Simulation summary

Q: What does DFT-r2SCAN give for an O atom (bonded to 1 In, 1 Ga and 1 Zn; 2.98 Å from the defect) at an O vacancy holding one H (charge -1; as H on metal; the missing O was bonded to 1 In, 2 Ga and 1 Zn; nearest metals Ga at 2.0 Å, Zn at 2.0 Å, Ga at 2.2 Å, In at 2.4 Å and Zn at 3.3 Å) in amorphous form of InGaZnO₄ (remark: not checked against measurements; a learned potential made the glass; it may ionize in a larger cell; metals trap two of the electrons, and in HSE06 such forms are almost never as stable as charge +1; without the cell's charged background, about 0.2 eV higher per unit of positive charge; with the core hole its sign may differ)?
A: The initial-state O 1s binding-energy shift (relative to its element's mean in the defect-free film) is -0.32 eV and the initial-state O 1s binding-energy shift (relative to the same atom without the defect) is -0.19 eV.

Task: estimate the DFT-r2SCAN result for an O atom (neighbours Zn at 1.95 Å (which has 4 O), Zn at 2.04 Å (4 O), In at 2.21 Å (5 O), In at 2.23 Å (6 O)) in amorphous In-Zn oxide (In:Zn = 1:1) (defect-free, quenched sample 3) (remark: not checked against measurements; a learned potential made the glass).
Answer: initial-state O 1s binding-energy shift (relative to its element's mean in the defect-free film) -0.09 eV

Q: What does DFT-r2SCAN give for an O atom (neighbours Zn at 1.99 Å (which has 4 O), Zn at 2.02 Å (5 O), Zn at 2.06 Å (4 O), In at 2.22 Å (6 O)) in a-In–Ga–Zn–O with cation ratio In:Ga:Zn = 2:1:1 (defect-free quenched configuration #6) (remark: not checked against measurements; a learned potential made the glass)?
A: The initial-state O 1s binding-energy shift (relative to its element's mean in the defect-free film) is 0.17 eV.